Task: estimate the RPBE on r2SCAN geometries result for vacancy-mediated gold diffusion in TiTaN2 (I41/amd) (atomically ordered alloy, impurity substituting for nitrogen and paired with a vacant nitrogen site) (remark: not checked against measurements; activation energies built on it missed their lab check).
Answer: Em along [010] 2.57 eV, upper bound on the barrier to 3D long-range migration, Em 2.66 eV and maximum saddle-point energy of the dopant-moving jumps, with the lowest dopant–vacancy pair as zero 2.11 eV

Q: What does PBEsol on r2SCAN geometries give for Pd migration by the interstitial mechanism in Ti2AlN (P63/mmc) (remark: not checked against measurements)?
A: The barrier to migration parallel to the (001) plane is 0.38 eV, the upper bound on the barrier to 3D long-range migration, Em is 9.25 eV and the transition-state solution energy of Pd, highest saddle, vs. elemental bulk Pd is 1.15 eV.

Task: estimate the r²SCAN result for diffusion of the pair of substitutional Ni and a vacancy on Cu sites in bulk θ-CuAl2 (remark: not checked against measurements; a path might leave an antisite behind).
Answer: activation energy for migration 1.52 eV

Q: What does RPBE on r2SCAN geometries give for Ga migration by the interstitial mechanism in TiN (Fm-3m) (remark: not checked against measurements)?
A: The migration barrier in all three dimensions is 1.26 eV and the transition-state solution energy of Ga, highest saddle, vs. elemental bulk Ga is 11.30 eV.

Task: estimate the RPBE result for diffusion of the pair of substitutional Nb and a vacancy on Ni sites along the Σ3 (112)[1-10] symmetric tilt grain boundary in CsCl-type NiAl (remark: not checked against measurements; a path might leave an antisite behind; may depend on the cell's width; a lower path may exist).
Answer: activation energy for migration along [1-10] 2.43 eV, minimum migration barrier over directions, relative to the bulk value 0.07 eV and migration barrier in the easiest direction minus the bulk's, plus the segregation energy -0.68 eV

Q: What does HSE give for vacancy-mediated beryllium diffusion on the zinc sublattice in zincblende zinc monosulfide (F-43m) (path: the lowest for long-range travel, charge -2) (remark: not checked against measurements)?
A: The migration energy barrier is 1.69 eV, the pressure derivative of the migration barrier, dE_m/dP is 6.0 Å³, the lowest slope of migration energy vs. tensile biaxial strain in the (001) plane among hop orientations is -61 meV/%, the highest slope of migration energy vs. tensile biaxial strain in the (001) plane among hop orientations is 15 meV/%, the min. dE_m/dε over orientations (uniaxial stress ∥ [110], tensile ε > 0) is -48 meV/% and the maximum strain derivative of the migration barrier over orientations, uniaxial stress along [110] (tensile strain positive) is 22 meV/%.

Q: What does PBEsol on r2SCAN geometries give for Na migration by the vacancy mechanism in ZrC (Fm-3m) (on Zr's site, paired with a vacancy of Zr) (remark: not checked against measurements; activation energies built on it missed their lab check)?
A: The migration barrier in all three dimensions is 6.13 eV and the maximum saddle-point energy of the dopant-moving jumps, with the lowest dopant–vacancy pair as zero is 5.71 eV.

Q: What does RPBE on r2SCAN geometries give for vacancy-mediated potassium diffusion in wolfram (W) (Im-3m) (occupying the W lattice site, associated with a missing W atom) (remark: not checked against measurements)?
A: The migration barrier in all three dimensions is 2.25 eV, the maximum saddle-point energy of the dopant-moving jumps, with the lowest dopant–vacancy pair as zero is 0.02 eV and the Eb(solute–vacancy), with Eb > 0 for attraction is 1.24 eV.

Q: What does optB86b-vdW on r2SCAN geometries give for Hf migration by the interstitial mechanism in Ta5N6 (P63/mcm) (remark: not checked against measurements; a lower path may be missing; may be a little too low, as the path may rely on the cell's periodic images)?
A: The barrier to migration parallel to the (001) plane is 5.34 eV, the upper bound on the barrier to 3D long-range migration, Em is 6.72 eV, the transition-state solution energy of Hf, highest saddle, vs. elemental bulk Hf is 4.95 eV and the activation energy for migration as a true interstitial, with no stop on a host atom's site is 14.97 eV.

Q: What does optB86b-vdW on r2SCAN geometries give for vacancy-mediated gallium diffusion in hafnium(III) nitride (HfN) (Fm-3m) (occupying the N lattice site, associated with a missing N atom) (remark: not checked against measurements; activation energies built on it missed their lab check)?
A: The migration barrier in all three dimensions is 3.47 eV and the maximum saddle-point energy of the dopant-moving jumps, with the lowest dopant–vacancy pair as zero is 3.47 eV.

Task: estimate the r²SCAN result for vacancy-mediated potassium diffusion in dipalladium silicide (Pd2Si) (P-62m) (occupying the Pd lattice site, associated with a missing Pd atom) (remark: not checked against measurements; activation energies built on it missed their lab check).
Answer: barrier to migration parallel to the (001) plane 1.26 eV, upper bound on the barrier to 3D long-range migration, Em 4.42 eV and maximum saddle-point energy of the dopant-moving jumps, with the lowest dopant–vacancy pair as zero 1.25 eV

Task: estimate the RPBE on r2SCAN geometries result for Ag migration by the vacancy mechanism in NiSi2 (Fm-3m) (starting from Ag on Ni's site and a vacancy of Ni, whose lowest pair has Ag moved to Si's site) (remark: not checked against measurements; an upper bound; activation energies built on it missed their lab check).
Answer: migration barrier in all three dimensions 3.11 eV and maximum saddle-point energy of the dopant-moving jumps, with the lowest dopant–vacancy pair as zero 2.98 eV

Task: estimate the r²SCAN result for Ta migration by the interstitial mechanism in Ti3SiC2 (P63/mmc) (remark: not checked against measurements).
Answer: barrier to migration parallel to the (001) plane 0.57 eV, transition-state solution energy of Ta, highest saddle, vs. elemental bulk Ta 3.01 eV, energy of the true interstitial relative to the lowest-energy configuration, in which it occupies a host site 0.39 eV and activation energy for migration as a true interstitial, with no stop on a host atom's site 0.84 eV

Task: estimate the PBEsol on r2SCAN geometries result for titanium diffusing interstitially in niobium diboride (NbB2) (P6/mmm) (remark: not checked against measurements).
Answer: barrier to migration parallel to the (001) plane 0.99 eV, migration barrier in all three dimensions 1.41 eV, transition-state solution energy of Ti, highest saddle, vs. elemental bulk Ti 10.41 eV, energy of the true interstitial relative to the lowest-energy configuration, in which it occupies a host site 0.42 eV and activation energy for migration as a true interstitial, with no stop on a host atom's site 0.63 eV

Task: estimate the optB86b-vdW on r2SCAN geometries result for gold diffusing interstitially in iridium monosilicide (IrSi) (Pnma) (b is the shortest and c the longest lattice vector) (remark: not checked against measurements).
Answer: Em along [010] 1.43 eV, migration barrier in all three dimensions 2.30 eV, transition-state solution energy of Au, highest saddle, vs. elemental bulk Au 3.94 eV, energy of the true interstitial relative to the lowest-energy configuration, in which it occupies a host site 1.14 eV and activation energy for migration as a true interstitial, with no stop on a host atom's site 2.10 eV

Task: estimate the RPBE on r2SCAN geometries result for vacancy-mediated rhenium diffusion in RuTi (Pm-3m) (occupying the Ru lattice site, associated with a missing Ru atom) (remark: not checked against measurements; activation energies built on it missed their lab check).
Answer: migration barrier in all three dimensions 4.27 eV and maximum saddle-point energy of the dopant-moving jumps, with the lowest dopant–vacancy pair as zero 4.27 eV

Task: estimate the RPBE on r2SCAN geometries result for vacancy-mediated chromium diffusion in ruthenium monosilicide (RuSi) (Pm-3m) (occupying the Si lattice site, associated with a missing Si atom) (remark: not checked against measurements; activation energies built on it missed their lab check).
Answer: migration barrier in all three dimensions 3.54 eV and maximum saddle-point energy of the dopant-moving jumps, with the lowest dopant–vacancy pair as zero 3.54 eV

Task: estimate the RPBE on r2SCAN geometries result for vacancy-mediated bismuth diffusion in titanium disilicide (TiSi2) (Cmcm) (replacing silicon, paired with a silicon vacancy, with a < c < b) (remark: not checked against measurements; activation energies built on it missed their lab check).
Answer: barrier to migration parallel to the (010) plane 1.19 eV, upper bound on the barrier to 3D long-range migration, Em 2.70 eV and maximum saddle-point energy of the dopant-moving jumps, with the lowest dopant–vacancy pair as zero 0.39 eV

Q: What does optB86b-vdW on r2SCAN geometries give for gold diffusing interstitially in Ti2CN (I41/amd) (ordered alloy) (remark: not checked against measurements)?
A: The Em along [100] is 2.44 eV, the migration barrier in all three dimensions is 2.52 eV, the transition-state solution energy of Au, highest saddle, vs. elemental bulk Au is 12.54 eV, the energy of the true interstitial relative to the lowest-energy configuration, in which it occupies a host site is 1.91 eV and the activation energy for migration as a true interstitial, with no stop on a host atom's site is 0.61 eV.

Task: estimate the RPBE on r2SCAN geometries result for vacancy-mediated tantalum diffusion in Ru2Al3 (I4/mmm) (Ta substituting for Ru together with an Ru vacancy as the initial state, whose lowest-energy solute-vacancy complex places Ta on an Al site) (remark: not checked against measurements; an upper bound; activation energies built on it missed their lab check).
Answer: barrier to migration parallel to the (001) plane 3.10 eV, upper bound on the barrier to 3D long-range migration, Em 8.46 eV and maximum saddle-point energy of the dopant-moving jumps, with the lowest dopant–vacancy pair as zero 1.97 eV

Task: estimate the RPBE on r2SCAN geometries result for La migration by the vacancy mechanism in Mo2C (Pbcn) (on Mo's site, paired with a vacancy of Mo, axes a < c < b) (remark: not checked against measurements; activation energies built on it missed their lab check).
Answer: Em along [20-1] 4.56 eV, upper bound on the barrier to 3D long-range migration, Em 4.74 eV and maximum saddle-point energy of the dopant-moving jumps, with the lowest dopant–vacancy pair as zero 3.78 eV

Q: What does PBEsol on r2SCAN geometries give for vacancy-mediated iron diffusion in rhodium aluminide (RhAl) (Pm-3m) (occupying the Al lattice site, associated with a missing Al atom) (remark: not checked against measurements; activation energies built on it missed their lab check)?
A: The migration barrier in all three dimensions is 2.67 eV and the maximum saddle-point energy of the dopant-moving jumps, with the lowest dopant–vacancy pair as zero is 2.67 eV.

Q: What does r²SCAN give for Ga migration by the interstitial mechanism in Ni3Si (Pm-3m) (remark: not checked against measurements)?
A: The barrier to migration parallel to the (010) plane is 0.97 eV, the migration barrier in all three dimensions is 1.38 eV and the transition-state solution energy of Ga, highest saddle, vs. elemental bulk Ga is 4.51 eV.

Task: estimate the GGA-PBEsol result for diffusion of the interstitial N in bulk Al3Sc (remark: the same calculation in r2SCAN missed its lab check).
Answer: activation energy for migration 1.10 eV

Task: estimate the PBEsol on r2SCAN geometries result for vacancy-mediated osmium diffusion in iridium (Ir) (Fm-3m) (occupying the Ir lattice site, associated with a missing Ir atom) (remark: not checked against measurements).
Answer: migration barrier in all three dimensions 3.34 eV, maximum saddle-point energy of the dopant-moving jumps, with the lowest dopant–vacancy pair as zero 3.34 eV and Eb(solute–vacancy), with Eb > 0 for attraction -0.03 eV

Task: estimate the optB86b-vdW on r2SCAN geometries result for vacancy-mediated antimony diffusion in elemental tantalum (Ta) (Im-3m) (occupying the Ta lattice site, associated with a missing Ta atom) (remark: not checked against measurements).
Answer: migration barrier in all three dimensions 1.07 eV, maximum saddle-point energy of the dopant-moving jumps, with the lowest dopant–vacancy pair as zero 0.51 eV and Eb(solute–vacancy), with Eb > 0 for attraction 0.56 eV

Q: What does GGA-PBEsol give for diffusion of a vacant O site along the (101) twin boundary in HfO2 of monoclinic structure (defect charge state 0) (remark: the same calculation in r2SCAN missed its lab check; not relaxed in its magnetic state; a lower path may exist)?
A: The activation energy for migration along [010] is 2.63 eV, the minimum migration barrier over directions, relative to the bulk value is 0.85 eV and the migration barrier in the easiest direction minus the bulk's, plus the segregation energy is 0.10 eV.

Q: What does PBEsol on r2SCAN geometries give for germanium diffusing interstitially in Nb4N3 (I4/mmm) (remark: not checked against measurements; a lower path may be missing)?
A: The barrier to migration parallel to the (001) plane is 4.05 eV, the upper bound on the barrier to 3D long-range migration, Em is 6.18 eV and the transition-state solution energy of Ge, highest saddle, vs. elemental bulk Ge is 7.44 eV.

Task: estimate the optB86b-vdW on r2SCAN geometries result for tantalum diffusing interstitially in tungsten hemicarbide (W2C) (P-31m) (remark: not checked against measurements).
Answer: Em along [001] 1.80 eV, migration barrier in all three dimensions 1.85 eV, transition-state solution energy of Ta, highest saddle, vs. elemental bulk Ta 6.94 eV, energy of the true interstitial relative to the lowest-energy configuration, in which it occupies a host site 0.74 eV and activation energy for migration as a true interstitial, with no stop on a host atom's site 1.11 eV

Task: estimate the r²SCAN result for vacancy-mediated nickel diffusion in Ta2AlC (P63/mmc) (occupying the Al lattice site, associated with a missing Al atom) (remark: not checked against measurements; a lower path may be missing; activation energies built on it missed their lab check).
Answer: barrier to migration parallel to the (001) plane 0.64 eV and maximum saddle-point energy of the dopant-moving jumps, with the lowest dopant–vacancy pair as zero 0.63 eV

Task: estimate the RPBE on r2SCAN geometries result for Os migration by the interstitial mechanism in WN (Pm-3m) (remark: not checked against measurements; a lower, disordered structure isn't counted; a lower resting form isn't counted; a lower path may be missing).
Answer: migration barrier in all three dimensions 4.88 eV, transition-state solution energy of Os, highest saddle, vs. elemental bulk Os 7.41 eV and activation energy for migration as a true interstitial, with no stop on a host atom's site 7.14 eV

Task: estimate the PBEsol on r2SCAN geometries result for vacancy-mediated germanium diffusion in tantalum(III) nitride (TaN) (P-6m2) (occupying the N lattice site, associated with a missing N atom) (remark: not checked against measurements; activation energies built on it missed their lab check).
Answer: barrier to migration parallel to the (001) plane 4.27 eV, upper bound on the barrier to 3D long-range migration, Em 7.44 eV and maximum saddle-point energy of the dopant-moving jumps, with the lowest dopant–vacancy pair as zero 3.56 eV